Crystal, Space group, Case, Method, Remark, Result
rhombohedral Y₃TaCo₈, No. 160, -, SevenNet-l3i5 (machine-learned potential), without LO-TO splitting, highest zone-center phonon 263 cm-1
tetragonal Ca₃Y, No. 129, -, HSE06, -, density of states within about 0.2 eV of the Fermi level 0.875 states/eV per atom
C2H6Hg2O6S2, C2/c, at 6 GPa, RS-DDH, -, calculated band gap 5.3 eV
In3Al4AsSb6, R3m, -, GAM, doubtful: it includes the strain energy of another functional's geometry, formation energy 0.2 eV/atom
low-temperature monoclinic barium bismuthate, No. 14, +1% biaxial strain in the (001) plane, PBEsol, -, calculated band gap 0.0 eV
trigonal Zr₃Pt₂NiSi₃, No. 156, -, PBEsol, -, lowest optical phonon at the zone centre (negative if imaginary) 74.24 cm⁻¹
cubic Pt₇Co, No. 225, -, r2SCAN, -, formation energy -0.1 eV/atom
TaNb4VC3, Cm, -, HSE06, -, calculated band gap 0.0 eV
orthorhombic Hf₃Co₆B₃Si₂Ge, No. 42, "-2.25% biaxial strain in the (001) plane, other dimensions held", MVS, -, density of states within about 0.4 eV of the Fermi level 0.499 states/eV per atom
tetragonal Co₃CuAl₄, No. 123, +1.2% uniaxial strain along [100], MACE-MPA-0 (machine-learned potential), -, volume 12 Å³/atom
orthorhombic Na₂MgCl₂Br₂, No. 65, -, HSE06, -, formation energy -1.8 eV/atom
Ag2Al, Pmmn, "-1.5% biaxial strain in the (001) plane, other dimensions held", MS2, -, density of states within about 0.2 eV of the Fermi level 0.308 states/eV per atom
monoclinic nickel digermanide (NiGe₂), No. 12, -, HSEsol, -, density of states within about 0.2 eV of the Fermi level 0.252 states/eV per atom
monoclinic Co₃Ir₂Si₅, No. 12, -, PBEsol, -, volume 12 Å³/atom
tetragonal BaAl₂ZrO₆, No. 123, -, PBEsol, -, volume 10 Å³/atom
tetragonal Sn₈GaN₄, No. 87, -, PBEsol, -, formation energy 0.2 eV/atom